Calculated properties

half-Heusler SnIrTa was studied in DFT-r2SCAN, where its formation energy equals -0.62 eV per atom. Within DFT-r2SCAN, NaLiBe2F6 (C2/c) (gap: G0W0, wavelength: 157, thickness: 500) is found to have a calculated Kane energy of the transition across the least direct gap of 1.59 eV. ZnBa$_2$O$_3$ (Cmcm, No. 63) was studied in DFT-r2SCAN, where its formation energy equals -2.40 eV per atom. Ti$_2$Pr$_2$O$_5$S$_2$ (I4/mmm, No. 139) was studied in r2SCAN, of the electrons alone, at long wavelengths, where its refractive index equals 2.490 and its birefringence equals 0.015. Rb2PbO2 (P-1) was studied in r2SCAN+rVV10, where its hole mass in the heaviest direction equals 13.73 mₑ, its holes' distance to the next band at their edge equals 0.34 eV, its electrons' least distance to the next band, among the states near their edge equals 0.57 eV, its holes' least distance to the next band, among the states near their edge equals 0.09 eV, its distance from the electrons' edge to the other spin's equals 0.00 eV and its distance from the holes' edge to the other spin's equals 0.00 eV. Within HSE06+D3, SbPS$_4$ (antimony thiophosphate) (C222$_1$, No. 20) is found to have a calculated band gap of 2.62 eV. Within PBE+U, Li$_3$FeF$_6$ (trilithium hexafluoroferrate) (R3, No. 146) is found to have a net magnetic moment of 0.00 μB per atom. Within PBE0, K$_2$NbO$_4$H (Cm, No. 8) is found to have a formation energy of -2.15 eV per atom. Within vdW-DF-cx, GaIrMo (F$\bar{4}$3m, No. 216) is found to have a density of 11.68 g/cm³ and a states at Fermi level of 0.098 per eV per atom. BeTiP (P$\bar{6}$2m, No. 189) was studied in DFT-r2SCAN, where its volume equals 12.0 Å³ per atom. Within DFT-HSE06, AgLaO$_2$ (P2$_1$/c, No. 14) is found to have a calculated band gap of 2.61 eV. Re$_3$B$_4$C (P6$_3$/mmc, No. 194) was studied in DFT-r2SCAN, where its formation energy equals -0.24 eV per atom. Within DFT-r2SCAN, Pd$_3$SrH$_2$ (R$\bar{3}$m, No. 166) is found to have a resistivity at 300 K of a square wire 8 nm wide in r2SCAN of 27.9 μΩ cm. Within r2SCAN+rVV10, Cs2Mo3Te3 (P-6m2) is found to have a calculated band gap of 0.00 eV. Within DFT-r2SCAN, Cu$_3$ZrSi$_2$ (P4/nmm, No. 129) is found to have a phonon-limited resistivity at 300 K along the best direction of 11.52 μΩ cm, a ratio of the highest to the lowest resistivity by direction of 2.42, a phonon-limited resistivity at 77 K by Ziman's formula in r2SCAN of 1.57 μΩ cm, a rise of the phonon-limited resistivity with temperature at 300 K in r2SCAN of 0.39 % per K, a Drude lifetime of the electrons at 300 K in r2SCAN of 17.2 fs and a plasma energy in r2SCAN of 4.46 eV. Pt$_3$Ba$_2$KSb$_3$ (P6$_3$/mcm, No. 193) was studied in r2SCAN+rVV10, where its volume equals 29.2 Å³ per atom. Al$_3$Ta$_2$Zr$_3$B (P6$_3$/mcm, No. 193) was studied in DFT-r2SCAN, where its density equals 7.67 g/cm³, its energy above competing phases equals 85 meV/atom, its cohesive energy equals 6.04 eV/atom and its states at Fermi level equals 0.80 per eV per atom. Within DFT-r2SCAN, Pt$_3$CaO$_4$ (Pm$\bar{3}$n, No. 223) is found to have a volume of 12.2 Å³ per atom. Within DFT-r2SCAN, InLiGeS$_4$ (I$\bar{4}$, No. 82) is found to have an electronic permittivity by r2SCAN of 4.78. Within DFT-r2SCAN, NiSrAsH$_2$ (P6$_3$/mmc, No. 194) is found to have a volume of 13.6 Å³ per atom. Within r2SCAN, static, by perturbation theory, cubic caesium lithium molybdate is found to have a powder-averaged static d of 1.15 pm/V and a largest static d for like polarisations of 1.57 pm/V. Within linear response in PBEsol, ThLa$_4$ (R$\bar{3}$m, No. 166) is found to have an electron-phonon coupling λ of 1.21. SrSn2As2 (R-3m) (temperature: 600) was studied in a constant relaxation time in r2SCAN with spin-orbit coupling, where its Seebeck coefficient without doping at 600 K equals -83 μV/K. BiSeCl (bismuth selenide chloride) (C2/m, No. 12) was studied in r2SCAN+D4, where its lowest optical vibration at Γ equals 32 cm⁻¹ and its highest vibration at Γ, with the longitudinal shift equals 204 cm⁻¹. TaOF$_3$ (tantalum oxide trifluoride) (Cmcm, No. 63) was studied in HSE06, of the electrons alone, at long wavelengths, where its birefringence equals 0.362 and its refractive index equals 1.546. Ba$_4$AsNTe (I4mm, No. 107) was studied in r2SCAN+rVV10, where its density equals 5.29 g/cm³, its energy above competing phases equals 21 meV/atom and its cohesive energy equals 4.10 eV/atom. PdTeSe (P3m1, No. 156) was studied in optB86b-vdW, where its volume equals 22.1 Å³ per atom. Within DFT-r2SCAN, TaLi$_2$NaO$_4$ (C2/m, No. 12) is found to have a density of 5.68 g/cm³, an energy above competing phases of 33 meV/atom and a cohesive energy of 5.56 eV/atom. Within r2SCAN+rVV10, KBP$_2$O$_7$ (P$\bar{1}$, No. 2) is found to have a net magnetic moment of 0.00 μB per atom. Within r2SCAN+rVV10, Th$_2$AsN$_2$ (P$\bar{3}$m1, No. 164) is found to have a share of sunlight that a flat surface absorbs of 70 %, a plasmonic quality −ε1/ε2 at 633 nm of 0.00 and a reflectance at 633 nm of 25 %. LiGaH4 (Cmcm) was studied in G0W0 from r2SCAN (with r2SCAN's spin-orbit coupling added), where its calculated least direct gap by G0W0 with spin-orbit coupling equals 7.18 eV and its calculated excess of the least direct gap over the band gap by G0W0 with spin-orbit coupling equals 0.32 eV. Within a learned potential, quasi-harmonic to first order, on a structure that the potential relaxed and DFT didn't, DyPd2Cd (Fm-3m) is found to have a thermal expansion along c at 300 K by a learned potential of 14.6 10⁻⁶/K.